LiCaCl3 [R3c], neutral Li-on-Ca antisite, 40-atom cell
functional: r²SCAN
net magnetic moment of the simulation cell (spin only): 0.949 μ_B
highest spin magnetic moment among all atomic sites: 0.098 μ_B

delafossite copper(I) gallium oxide, rhenium incorporated on the gallium sublattice, with 25% rhenium
functional: PBEsol+SOC
net magnetic moment of the simulation cell (spin only): 1.95 μ_B
highest spin magnetic moment among all atomic sites: 1.595 μ_B
largest absolute orbital contribution to an atom's magnetic moment: 0.131 μ_B

Mn₃Al₈CdSi [Cm], far configuration
functional: mBEEF
remark: doubtful: the moment doesn't fit the electron count, so bands are partly filled on this k-mesh
net magnetic moment of the simulation cell (spin only): 10.61 μ_B
highest spin magnetic moment among all atomic sites: 2.148 μ_B

NiFe [P6₃/mmc], manganese incorporated on the nickel sublattice, substitution level 1/18
functional: r²SCAN
remark: doubtful
net magnetic moment of the simulation cell (spin only): 65.41 μ_B

CsRb₃Cd₂Sn₂ [Pm], neutral rubidium monovacancy (site 1 of 3), 32 atoms/cell
functional: r2SCAN+D3(BJ)-ATM
remark: doubtful: the moment doesn't fit the electron count, so bands are partly filled on this k-mesh
net magnetic moment of the simulation cell (spin only): 0.752 μ_B
highest spin magnetic moment among all atomic sites: 0.145 μ_B

Ca2SiS4 [Fddd], Y substituting for Ca, 1 in 8
functional: r²SCAN
remark: doubtful: the moment doesn't fit the electron count, so bands are partly filled on this k-mesh
net magnetic moment of the simulation cell (spin only): 0.704 μ_B
highest spin magnetic moment among all atomic sites: 0.165 μ_B

Ga7AlN5P3 [Pm], neutral Ga vacancy (site 1 of 7), 32-atom cell
functional: r2SCAN+D3(BJ)
remark: doubtful: the moment doesn't fit the electron count, so bands are partly filled on this k-mesh
net magnetic moment of the simulation cell (spin only): 0.880 μ_B
highest spin magnetic moment among all atomic sites: 0.389 μ_B

Sr₂ZrMnO₆ [Fm3̄m], sulfur incorporated on the oxygen sublattice, substitution level 1/24
functional: r²SCAN
remark: not the ground state
net magnetic moment of the simulation cell (spin only): 12 μ_B
highest spin magnetic moment among all atomic sites: 2.601 μ_B

Cs₂Mn₃Te₄ [Ibam], neutral cesium monovacancy, 36 atoms/cell
functional: LC-ωPBE
remark: not the ground state
net magnetic moment of the simulation cell (spin only): 59 μ_B
highest spin magnetic moment among all atomic sites: 4.662 μ_B

Cd₄Se₃Te [Pc], antimony incorporated on the selenium sublattice (site 1 of 3), substitution level 1/12
functional: GGA-PBEsol
remark: doubtful
net magnetic moment of the simulation cell (spin only): 0.164 μ_B
highest spin magnetic moment among all atomic sites: 0.034 μ_B

In₂Al₂AsSb₃ [P3m1], neutral aluminum monovacancy (next to 1 As and 3 Sb), 32 atoms/cell
functional: PBEsol0
remark: doubtful
net magnetic moment of the simulation cell (spin only): 0.500 μ_B
highest spin magnetic moment among all atomic sites: 0.071 μ_B

akimotoite (magnesium metasilicate), rhenium incorporated on the silicon sublattice, substitution level 1/8
functional: LAK
net magnetic moment of the simulation cell (spin only): 3 μ_B
highest spin magnetic moment among all atomic sites: 2.609 μ_B